## ZrRuGe2Si2 (C2, monoclinic), -3% strain applied along the [010] axis
DFT (PBEsol) results
remark: doubtful: the average over energy may be far from the value at the Fermi level itself, and can even change the other way
average DOS within approximately ±0.2 eV of the Fermi level: 0.237 states/eV per atom

## ordered PdGe0.25Si0.75 (Pm, monoclinic)
DFT (PBE) results
average DOS within approximately ±0.2 eV of the Fermi level: 0.296 states/eV per atom

## NbZrN2 (P4/mmm, tetragonal)
rev-vdW-DF2 results
remark: doubtful: the k-mesh, or the interpolation on it, may be too coarse
average DOS within approximately ±0.2 eV of the Fermi level: 0.456 states/eV per atom
average band velocity magnitude at EF: 8.070 10⁵ m/s

## HfTa2ZrSi4 (Pmm2, orthorhombic), +2% (001) biaxial strain
rev-vdW-DF2 results
average DOS within approximately ±0.2 eV of the Fermi level: 0.456 states/eV per atom

## Zr4C3N (R-3m, rhombohedral)
DFT (PBE) results
average DOS within approximately ±0.2 eV of the Fermi level: 0.167 states/eV per atom

## Ag5InSnSb (Pmm2, orthorhombic), -1.5% (001) biaxial strain
DFT-LDA results
average DOS within approximately ±0.2 eV of the Fermi level: 0.310 states/eV per atom
E_strained − E_unstrained: 1.990 meV atom⁻¹
mean in-plane normal stress in the tension-positive convention: -0.763 GPa

## CrVO4 (Cmmm), started as P2/m
DFT (PBE) results
average DOS within approximately ±0.2 eV of the Fermi level: 0.360 states/eV per atom
spin polarization P close to the Fermi level: 98.39 %
largest on-site spin moment: 1.940 μ_B
total-energy difference E − E_Cmmm: 0.03 meV atom⁻¹
experiment: CrVO4 (CrVO4 type, Cmcm): ordered moment 2.1 μB (for Cr, neutron diffraction)

## LiMg2 (P63/mmc, hexagonal), +2% strain applied along the [0001] axis
r2SCAN meta-GGA results
remark: doubtful
average DOS within approximately ±0.2 eV of the Fermi level: 0.366 states/eV per atom

## WTe2, two-dimensional crystal
r2SCAN meta-GGA results
average DOS within approximately ±0.2 eV of the Fermi level: 0.125 states/eV per atom

## B2 ZrRu, P = 8 GPa
WC results
average DOS within approximately ±0.2 eV of the Fermi level: 0.301 states/eV per atom

## PtAgSn2 (P-3m1, trigonal)
r2SCAN meta-GGA results
average DOS within approximately ±0.2 eV of the Fermi level: 0.381 states/eV per atom
average band velocity magnitude at EF: 8.875 10⁵ m/s

## beta-Nb2N (P-31m), +1.2% biaxial strain in the (0001) plane
DFT-LDA results
average DOS within approximately ±0.2 eV of the Fermi level: 0.398 states/eV per atom

## MnFePtPd (P4mm)
DFT (PBE) results
remark: not the ground state
average DOS within approximately ±0.2 eV of the Fermi level: 1.678 states/eV per atom
average band velocity magnitude at EF: 2.022 10⁵ m/s
spin polarization P close to the Fermi level: -11.29 %
largest on-site spin moment: 3.680 μ_B

## rammelsbergite (NiAs2), -1.6% (001) biaxial strain
WC results
average DOS within approximately ±0.2 eV of the Fermi level: 0.380 states/eV per atom
E_strained − E_unstrained: 5.017 meV atom⁻¹
mean in-plane normal stress in the tension-positive convention: -3.253 GPa

## TaTe2 (P63/mmc, hexagonal)
rev-vdW-DF2 results
average DOS within approximately ±0.2 eV of the Fermi level: 0.939 states/eV per atom

## L11 PtCu (R-3m, rhombohedral), -1% strain applied along the [0001] axis
LDA (VWN) results
average DOS within approximately ±0.2 eV of the Fermi level: 0.451 states/eV per atom
average band velocity magnitude at EF: 7.100 10⁵ m/s

## NbCo2Ni (Pmm2, orthorhombic)
DFT (PBEsol) results
average DOS within approximately ±0.2 eV of the Fermi level: 0.922 states/eV per atom
average band velocity magnitude at EF: 2.766 10⁵ m/s
spin polarization P close to the Fermi level: -37.20 %
largest on-site spin moment: 1.427 μ_B

## MnP-type NiSi (Pnma, orthorhombic), P = 8 GPa
r2SCAN meta-GGA results
average DOS within approximately ±0.2 eV of the Fermi level: 0.239 states/eV per atom

## NbCu (R-3m, rhombohedral)
revPBE results
average DOS within approximately ±0.2 eV of the Fermi level: 0.902 states/eV per atom
average band velocity magnitude at EF: 5.211 10⁵ m/s

## MgAgAuSn (F-43m, cubic)
revPBE+D3(BJ) results
average DOS within approximately ±0.2 eV of the Fermi level: 0.294 states/eV per atom

## PtInSn (F-43m, cubic), +2.4% strain applied along the [001] axis
r2SCAN meta-GGA results
average DOS within approximately ±0.2 eV of the Fermi level: 0.305 states/eV per atom
average band velocity magnitude at EF: 10.83 10⁵ m/s

## NiCu2Al3 (Fmm2, orthorhombic), in the IrCu2Al3 lattice
DFT (PBEsol) results
average DOS within approximately ±0.2 eV of the Fermi level: 0.431 states/eV per atom

## EuMnO2 (R-3m, rhombohedral), +2% (0001) biaxial strain
r2SCAN meta-GGA results
remark: not the ground state; doubtful
average DOS within approximately ±0.2 eV of the Fermi level: 0.666 states/eV per atom
spin polarization P close to the Fermi level: 63.80 %

## ordered NiSi0.25Ge0.75 (Pm, monoclinic), -0.8% (100) biaxial strain
DFT-LDA results
average DOS within approximately ±0.2 eV of the Fermi level: 0.284 states/eV per atom
E_strained − E_unstrained: 0.810 meV atom⁻¹
mean in-plane normal stress in the tension-positive convention: -1.379 GPa

## Ru7Co (P4/mmm, tetragonal), +0.8% strain applied along the [001] axis
DFT (PBEsol) results
average DOS within approximately ±0.2 eV of the Fermi level: 1.123 states/eV per atom
E_strained − E_unstrained: 0.941 meV atom⁻¹
tension-positive uniaxial stress: 3.055 GPa

## HfReS2Se2, two-dimensional crystal, in the MoReS2Se2 lattice
r2SCAN meta-GGA results
average DOS within approximately ±0.2 eV of the Fermi level: 0.392 states/eV per atom

## KCu3MnS4 (P-43m), +1.5% biaxial strain in the (001) plane, other dimensions held
DFT (PBEsol) results
average DOS within approximately ±0.2 eV of the Fermi level: 0.584 states/eV per atom
spin polarization P close to the Fermi level: 100 %
largest on-site spin moment: 2.603 μ_B
E_strained − E_unstrained: 2.852 meV atom⁻¹
mean in-plane normal stress in the tension-positive convention: 1.556 GPa

## InAl2 (I4/mmm), at 12 GPa
r2SCAN+rVV10 results
average DOS within approximately ±0.2 eV of the Fermi level: 0.372 states/eV per atom

## SnReS3Se (P3m1, trigonal)
rev-vdW-DF2 results
average DOS within approximately ±0.2 eV of the Fermi level: 0.476 states/eV per atom
spin polarization P close to the Fermi level: 61.56 %
largest on-site spin moment: 0.809 μ_B

## hexagonal ReB2
r2SCAN+rVV10 results
average DOS within approximately ±0.2 eV of the Fermi level: 0.197 states/eV per atom

## PdNi3Ag2Sn2 (Pm), +0.75% biaxial strain in the (010) plane
DFT (PBE) results
average DOS within approximately ±0.2 eV of the Fermi level: 0.593 states/eV per atom
E_strained − E_unstrained: 0.639 meV atom⁻¹
mean in-plane normal stress in the tension-positive convention: 1.058 GPa

## MoTe2 (Pnnm)
SCAN results
remark: doubtful
average DOS within approximately ±0.2 eV of the Fermi level: 0.206 states/eV per atom